DFT results

According to DFT-r2SCAN, polar orthorhombic (Pca21) ZrO2 with Ba on 3.12% of the cation sites and compensating vacancies on 1.56% of the O sites (clamped to the polar phase's (111) plane at +3% biaxial strain, in its own lowest orientation, one quasi-random Zr31BaO63 cell) (remark: not checked against measurements) has a min(a_pc, b_pc, c_pc) of 5.141 Å, an intermediate edge length of the pseudocubic cell of 5.170 Å and a longest edge of the pseudocubic cell of 5.381 Å.
According to DFT-r2SCAN, monoclinic (P21/c) HfO2 with Ce on 6.25% of the cation sites (clamped to the polar phase's (001) plane at 0% biaxial strain, in its own lowest orientation, one quasi-random Hf30Ce2O64 cell) (remark: not checked against measurements) has a min(a_pc, b_pc, c_pc) of 5.058 Å, an intermediate edge length of the pseudocubic cell of 5.268 Å and a longest edge of the pseudocubic cell of 5.301 Å.
At the r²SCAN+rVV10 level, monoclinic HfO₂, space group P21/c (epitaxial constraint: polar phase (011), biaxial strain -1%, orientation chosen by lowest energy for this phase) (remark: not checked against measurements) shows a min(a_pc, b_pc, c_pc) of 5.097 Å, an intermediate edge length of the pseudocubic cell of 5.179 Å and a longest edge of the pseudocubic cell of 5.375 Å.
According to DFT-r2SCAN, Hf₀.₅Zr₀.₅O₂ (polar orthorhombic Pca2₁) doped with Y on 6.25% of the cation sublattice and charge-balanced by vacancies on 1.56% of O sites (in-plane lattice fixed to the polar phase's (111) plane at -2% biaxial strain, most stable orientation of this phase, one Hf₁₅Zr₁₅Y₂O₆₃ special quasirandom structure) (remark: not checked against measurements) has a min(a_pc, b_pc, c_pc) of 5.046 Å, an intermediate edge length of the pseudocubic cell of 5.077 Å and a longest edge of the pseudocubic cell of 5.226 Å.